formula  case  theory  remark  upward displacement of the SiF2 after 7.5 fs [Å]  upward displacement of the SiF2 after 16.46 fs [Å]  upward displacement of the SiF2 after 26.15 fs [Å]  upward displacement of the SiF2 after 42.21 fs [Å]  upward displacement of the SiF2 after 79.44 fs [Å]  upward displacement of the SiF2 after 157.06 fs [Å]
α-quartz SiO2(0001) with 9.7 F per nm²  recoil ejection of SiF2 from the surface, kick along the outward normal to the group SiF2 as a whole, which has 2 Si-O bonds to the surface and whose Si lies 1.29 Å below the highest atom, 1.44 nm² cell at 0 K, one trajectory after a recoil of 17.83 eV  r²SCAN molecular dynamics  may be off, as the trajectory didn't conserve energy well  0.53  1.07  1.53  2.03  2.52  3.01